{"formula": "ZrMoTe4", "sg": "Pmmn", "xc": "r²SCAN", "remark": "doubtful: it includes the strain energy of another functional's geometry", "formation enthalpy [eV per atom]": -0.5}
{"formula": "Ca2CdIBr5", "sg": "Cm", "xc": "HSE06+D3(BJ)", "formation enthalpy [eV per atom]": -2.0}
{"formula": "TaRh2Zn", "sg": "I4/mmm", "xc": "PET-OMat-S (machine-learned potential)", "lowest optical phonon frequency at Γ (imaginary shown as negative) [cm-1]": 123.1}
{"formula": "LaCo2SnSi", "sg": "I4mm", "xc": "r²SCAN+rVV10", "calculated band gap Eg [eV]": 0.0}
{"formula": "KIF6", "sg": "R-3", "xc": "HSE06+BSE", "electron–hole binding energy of the lowest direct excitonic state [eV]": 2.127, "photon energy of the first optically allowed exciton resonance [eV]": 3.071, "refractive index n at 589 nm with electron-hole interaction": 1.760}
{"formula": "ordered Sr0.5Ca0.5O2", "sg": "C2", "xc": "r²SCAN-L", "conduction-band effective mass [m₀]": 1.32}
{"formula": "ordered InAs0.25Sb0.75", "sg": "Pmm2", "case": "(001) biaxial strain, ε = +1%", "xc": "GGA-PBEsol", "volume per atom [Å3/atom]": 33}
{"formula": "TiGeO4", "sg": "I-4m2", "case": "+2% biaxial strain in the (001) plane", "xc": "GGA-PBEsol", "volume per atom [Å3/atom]": 11}
{"formula": "Ti3C2", "sg": "R3m", "xc": "r²SCAN", "calculated band gap Eg [eV]": 0.0}
{"formula": "FrLuTe2", "sg": "P63/mmc", "xc": "HSE", "volume per atom [Å3/atom]": 39}
{"formula": "ordered CaZn0.5Cd1.5GaAl", "sg": "C2", "case": "under +1.5% shear between [001] and [010]", "xc": "r²SCAN", "calculated band gap Eg [eV]": 0.0}
{"formula": "TiHf2B6", "sg": "P6/mmm", "xc": "r²SCAN+D3(BJ)-ATM", "density of states N(E) averaged over approximately EF ± 0.2 eV [states/eV per atom]": 0.113}
{"formula": "HfZr2WN4", "sg": "P2/m", "xc": "PET-OMat-S (machine-learned potential)", "volume per atom [Å3/atom]": 11}
{"formula": "KNa2SbO4", "sg": "I-42m", "xc": "r²SCAN", "formation enthalpy [eV per atom]": -1.7}
{"formula": "Bi4P2S3", "sg": "P-3m1", "xc": "LDA", "calculated band gap Eg [eV]": 0.6}
{"formula": "Mg2SeCl2", "sg": "P-3m1", "xc": "r²SCAN+D3(BJ)", "density ρ [g/cc]": 3.094, "mean nearest-neighbor separation [Å]": 2.554, "unit cell dimension a [Å]": 3.728, "c-axis lattice parameter [Å]": 8.850, "average Cl-site bond length (3 nearest neighbors) [Å]": 2.522}